crystal  space group  system  theory  remark  result
monoclinic Cu2CoSiO5  C2/m  for T = 300 K  r2SCAN+U  -  lattice thermal conductivity (a) 3.8 W/(m K); lattice thermal conductivity (b) 3.3 W/(m K); lattice thermal conductivity (c) 5.6 W/(m K)
tetragonal Nb4N5  I4/m  for T = 600 K  DFT (r2SCAN)  -  median free path (heat carriers) 24 nm; median speed (heat carriers) 3.9 km/s; median lifetime (heat carriers) 5.9 ps
low quartz (SiO2)  -  -  DFT (r2SCAN)  -  vibrational free energy (50 K) 105 meV/atom; vibrational free energy (100 K) 104 meV/atom; vibrational free energy (200 K) 98 meV/atom; vibrational free energy (298 K) 87 meV/atom; vibrational free energy (600 K) 23 meV/atom; vibrational free energy (1000 K) -111 meV/atom
Y6NiBr10  P-1  -  r2SCAN + spin-orbit coupling  The undoped crystal's own electrons and holes change the coefficient by 10 μV/K or more up to 10¹⁹ per cm³ at 600 K and up to 10²⁰ at 900 K, and the second set's often at heavier doping and lower temperature too. Those values, of which some even have their sign reversed, hang on the gap, and on giving electrons and holes the same relaxation time. r2SCAN usually makes a gap too narrow. HSE06 gives these bands a gap of 0.86 eV  undoped conductivity over relaxation time (third, 300 K) 2.6e-05 ×10¹⁸ per Ω m s; undoped conductivity over relaxation time (third, 600 K) 0.020 ×10¹⁸ per Ω m s; undoped conductivity over relaxation time (third, 900 K) 0.22 ×10¹⁸ per Ω m s
monoclinic CaAl2O4  P2_1/m  for T = 300 K  DFT (r2SCAN)  -  frequency below which heat is carried (50%) 115 cm-1; frequency below which heat is carried (90%) 342 cm-1
orthorhombic RbCdAuS2  Pcca  for T = 300 K  r2SCAN+rVV10  -  lattice thermal conductivity (a) 0.54 W/(m K); lattice thermal conductivity (b) 0.67 W/(m K); lattice thermal conductivity (c) 0.59 W/(m K)
triclinic C8H10MnN12  P-1  -  r2SCAN+rVV10  without LO-TO splitting  highest zone-center phonon frequency 3526 cm⁻¹
orthorhombic perovskite BaHfS3  -  -  DFT (r2SCAN)  -  static dielectric constant 21